Computed values

Au (Fm-3m), Os on Au's site by PBEsol on r²SCAN geometries => magnetic moment on the Os atom 0 μ_B